Computed values

crystal  space group  system  method  remark  result
ScGaN2  P2/m  -  DFT-PBEsol  doubtful  average electronic part of the relative permittivity 9.379; zero-frequency electronic refractive index (directional average) 3.062
Pb5S4Te  P3m1  -  DFT-PBEsol  doubtful  average electronic part of the relative permittivity 10.09; zero-frequency electronic refractive index (directional average) 3.177
ZnCd2C3N6  C2/m, monoclinic  -  r2SCAN+D3(BJ)-ATM  -  average electronic part of the relative permittivity 4.276; zero-frequency electronic refractive index (directional average) 2.068
MgTl2Cl4  C2/m, monoclinic  -  DFT-r2SCAN  -  average electronic part of the relative permittivity 3.709; zero-frequency electronic refractive index (directional average) 1.926
CdSiS3  R-3  -  DFT-PBEsol  -  average electronic part of the relative permittivity 8.990; zero-frequency electronic refractive index (directional average) 2.998
Na4SeS  Pmmn, orthorhombic  2 + 2 superlattice  DFT-PBEsol  -  average electronic part of the relative permittivity 3.767; Tr(κL)/3 at 300 K 2.915 W m⁻¹ K⁻¹; direction-averaged lattice contribution to the thermal conductivity at 300 K with every element isotopically pure 2.931 W m⁻¹ K⁻¹; zero-frequency electronic refractive index (directional average) 1.941
Bi2InTe3SeCl  Cm  -  DFT-r2SCAN  -  average electronic part of the relative permittivity 12.10; zero-frequency electronic refractive index (directional average) 3.479
enargite-type copper thiophosphate  -  +1.6% biaxial strain in the (001) plane  r2SCAN+D4  -  average electronic part of the relative permittivity 8.639; zero-frequency electronic refractive index (directional average) 2.939
K2NaP  F-43m  -  DFT-PBEsol  doubtful  average electronic part of the relative permittivity 6.846; zero-frequency electronic refractive index (directional average) 2.616
In2PAs  I-42d  -  AK13  doubtful  average electronic part of the relative permittivity 9.352; zero-frequency electronic refractive index (directional average) 3.058
NaLiHgSiSe4  I-4, tetragonal  -  r2SCAN+D3(BJ)-ATM  -  average electronic part of the relative permittivity 5.789; zero-frequency electronic refractive index (directional average) 2.406
Cd2InPN4  Pmn21, orthorhombic  -  DFT-r2SCAN  doubtful  average electronic part of the relative permittivity 6.031; zero-frequency electronic refractive index (directional average) 2.456
Rb2SeCl4I2  I4/mmm, tetragonal  -  EV93  -  average electronic part of the relative permittivity 4.119; zero-frequency electronic refractive index (directional average) 2.030
NaLi3B2F10  C2/m, monoclinic  -  DFT-PBEsol  -  average electronic part of the relative permittivity 1.852; zero-frequency electronic refractive index (directional average) 1.361
Ge3Se4O2  P1, triclinic  -  DFT-PBEsol  -  average electronic part of the relative permittivity 8.133; zero-frequency electronic refractive index (directional average) 2.852
KRbAgRhF6  F-43m  -  DFT (LDA)  doubtful  average electronic part of the relative permittivity 3.610; zero-frequency electronic refractive index (directional average) 1.900